Calculated properties

BeSiO$_{3}$ (#167) | r2SCAN meta-GGA | mass per unit volume 3.88 g/cm3 | formation energy with respect to competing phases 268 meV/atom | cohesion energy 6.14 eV per atom